DFT results

amorphous In-Ga oxide (In:Ga = 2:1), O atom (bonded to 3 In and 1 Ga; 3.77 Å from the defect) at an O vacancy holding one H (charge +1; as H on metal; the missing O was bonded to 2 In and 1 Ga; nearest metals In at 1.9 Å, Ga at 2.0 Å, In at 2.5 Å, In at 3.4 Å and In at 3.4 Å) by r2SCAN meta-GGA (remark: such values missed their lab check; a learned potential made the glass) => ¹⁷O quadrupolar coupling constant C_Q -2.14 MHz, asymmetry η_Q of the quadrupole coupling tensor 0.15
In-Ga-Zn oxide (amorphous, 1:2:1 metal atomic ratio), O atom (bonded to 2 Ga and 2 Zn; 3.38 Å from the defect) at interstitial H (charge +1; as a hydroxyl; nearest metals Ga at 2.4 Å, Ga at 2.8 Å, Ga at 2.8 Å, Zn at 2.8 Å and Ga at 2.9 Å) by LAK on r²SCAN geometries (remark: such values missed their lab check; a learned potential made the glass; includes a lasting rearrangement of the glass) => ¹⁷O quadrupolar coupling constant C_Q 2.13 MHz
amorphous In-Ga-Zn oxide (In:Ga:Zn = 2:1:3), O atom (bonded to 2 In and 1 Zn; 3.60 Å from the defect) at interstitial H (charge +1; as a hydroxyl; nearest metals In at 2.5 Å, In at 2.7 Å, In at 2.8 Å, Zn at 2.9 Å and Zn at 3.1 Å) by r2SCAN meta-GGA (remark: such values missed their lab check; a learned potential made the glass) => ¹⁷O quadrupolar coupling constant C_Q 4.62 MHz, asymmetry η_Q of the quadrupole coupling tensor 0.61
amorphous indium gallium oxide with an atomic In:Ga ratio of 1:1, O atom (bonded to 2 In and 1 Ga; 3.70 Å from the defect) at an O vacancy (charge +2; the missing O was bonded to 3 In and 1 Ga; nearest metals In at 2.4 Å, In at 2.5 Å, Ga at 2.7 Å, In at 2.7 Å and Ga at 3.2 Å) by LAK on r²SCAN geometries (remark: such values missed their lab check; a learned potential made the glass; the structure isn't a minimum in HSE06) => ¹⁷O quadrupolar coupling constant C_Q 5.07 MHz
In-Ga-Zn oxide (amorphous, 2:1:2 metal atomic ratio), O atom (bonded to 2 In and 1 Ga at 1.83 to 2.15 Å) (the lower in coupling of 2 such), defect-free, quenched sample 7 by r²SCAN with semicore states (remark: such values missed their lab check; a learned potential made the glass) => ¹⁷O quadrupolar coupling constant C_Q 4.26 MHz
Ga2O3 in the amorphous phase, O atom (bonded to 3 Ga; 2.08 Å from the defect) at an O vacancy with one H 2.1 Å away (charge -1; as H on metal; the missing O was bonded to 3 Ga; the metals nearest to the vacant site are Ga at 1.4 Å, Ga at 1.6 Å, Ga at 2.2 Å, Ga at 3.2 Å and Ga at 3.6 Å) by r2SCAN meta-GGA (remark: such values missed their lab check; a learned potential made the glass; metals trap two of the electrons) => ¹⁷O quadrupolar coupling constant C_Q 6.48 MHz, asymmetry η_Q of the quadrupole coupling tensor 0.51
amorphous gallium zinc oxide with an atomic Ga:Zn ratio of 1:1, O atom (bonded to 2 Ga and 1 Zn at 1.84 to 1.91 Å), defect-free, quenched sample 3 by LAK on r²SCAN geometries (remark: such values missed their lab check; a learned potential made the glass) => ¹⁷O quadrupolar coupling constant C_Q 5.53 MHz
amorphous indium zinc oxide with an atomic In:Zn ratio of 1:1, O atom (bonded to 1 In and 3 Zn; 3.12 Å from the defect) at an O vacancy holding one H (charge +1; as H on metal; the missing O was bonded to 1 In and 2 Zn; nearest metals Zn at 1.8 Å, Zn at 1.9 Å, In at 2.4 Å, In at 3.4 Å and Zn at 3.5 Å) by HSE06 on r²SCAN geometries (remark: such values missed their lab check; a learned potential made the glass) => ¹⁷O quadrupolar coupling constant C_Q -2.47 MHz
In-Ga-Zn oxide (amorphous, 1:4:1 metal atomic ratio), O atom (bonded to 1 In, 2 Ga and 1 Zn; 3.08 Å from the defect) at an O vacancy (charge 0; the missing O was bonded to 1 In and 3 Ga; nearest metals Ga at 1.5 Å, Ga at 2.0 Å, Ga at 2.4 Å, In at 2.5 Å and Ga at 3.2 Å) by HSE06 on r²SCAN geometries (remark: such values missed their lab check; a learned potential made the glass) => ¹⁷O quadrupolar coupling constant C_Q 2.82 MHz
In-Ga-Zn oxide (amorphous, 3:2:1 metal atomic ratio), O atom (bonded to 1 In and 2 Ga; 2.69 Å from the defect) at interstitial H (charge +1; as a hydroxyl; nearest metals Ga at 2.3 Å, Zn at 2.5 Å, Ga at 2.7 Å, In at 2.7 Å and Ga at 3.0 Å) by HSE06 on r²SCAN geometries (remark: such values missed their lab check; a learned potential made the glass) => ¹⁷O quadrupolar coupling constant C_Q 5.95 MHz
amorphous indium gallium oxide with an atomic In:Ga ratio of 1:2, O atom (bonded to 2 In and 1 Ga; 2.94 Å from the defect) at interstitial H (charge -1; as a hydroxyl; nearest metals Ga at 2.4 Å, Ga at 2.5 Å, Ga at 2.6 Å, Ga at 2.6 Å and In at 2.8 Å) by r2SCAN meta-GGA (remark: such values missed their lab check; a learned potential made the glass; metals trap two of the electrons, and in HSE06 such forms are almost never as stable as charge +1; includes a lasting rearrangement of the glass) => ¹⁷O quadrupolar coupling constant C_Q 6.39 MHz, asymmetry η_Q of the quadrupole coupling tensor 0.38
In-Ga-Zn oxide (amorphous, 2:3:1 metal atomic ratio), O atom (bonded to 1 In, 1 Ga and 1 Zn at 1.84 to 2.19 Å), defect-free, quenched sample 8 by r²SCAN with semicore states (remark: such values missed their lab check; a learned potential made the glass) => ¹⁷O quadrupolar coupling constant C_Q 4.00 MHz
In-Ga-Zn oxide (amorphous, 3:1:1 metal atomic ratio), O atom (bonded to 3 In and 1 Zn at 2.07 to 2.21 Å), defect-free, quenched sample 7 by LAK on r²SCAN geometries (remark: such values missed their lab check; a learned potential made the glass) => ¹⁷O quadrupolar coupling constant C_Q -3.10 MHz
amorphous indium zinc oxide with an atomic In:Zn ratio of 1:3, O atom (bonded to 1 In and 3 Zn; 3.14 Å from the defect) at an O vacancy holding two H (charge +2; as one H on metal and a hydroxyl; the missing O was bonded to 4 Zn; nearest metals Zn at 1.9 Å, Zn at 1.9 Å, Zn at 2.1 Å, Zn at 3.2 Å and Zn at 3.4 Å) by LAK on r²SCAN geometries (remark: such values missed their lab check; a learned potential made the glass) => ¹⁷O quadrupolar coupling constant C_Q -2.84 MHz
amorphous In-Zn oxide (In:Zn = 1:2), O atom (bonded to 2 In and 3 Zn; 3.58 Å from the defect) at interstitial H (charge +1; as a hydroxyl; nearest metals Zn at 2.5 Å, Zn at 2.5 Å, Zn at 2.7 Å, Zn at 2.7 Å and In at 2.8 Å) by r2SCAN meta-GGA (remark: such values missed their lab check; a learned potential made the glass) => ¹⁷O quadrupolar coupling constant C_Q 3.07 MHz, asymmetry η_Q of the quadrupole coupling tensor 0.33
amorphous Ga-Zn oxide (Ga:Zn = 5:1), O atom (bonded to 3 Ga; 2.71 Å from the defect) at an O vacancy with one H 2.4 Å away (charge -1; as H on metal; the missing O was bonded to 2 Ga and 1 Zn; the metals nearest to the vacant site are Ga at 1.5 Å, Zn at 1.7 Å, Ga at 2.1 Å, Ga at 2.6 Å and Ga at 2.9 Å) by r2SCAN meta-GGA (remark: such values missed their lab check; a learned potential made the glass; metals trap two of the electrons) => ¹⁷O quadrupolar coupling constant C_Q 6.26 MHz, asymmetry η_Q of the quadrupole coupling tensor 0.45